Calculated properties

With B2GP-PLYP-D3(BJ)//ωB97X-D3(BJ), we obtain for the gas-phase ion-pair formation e⁻ + AlCl(NEtMe) → AlCl⁻ + NEtMe⁺ (rearranged) + e⁻ (remark: not checked against measurements) a thermochemical threshold energy at 0 K of 7.00 eV.
Calculations on interstitial B in Nb [Im-3m] with LAK + defect scattering theory yield a residual resistivity in the dilute limit of 6.88 μΩ cm per at.%.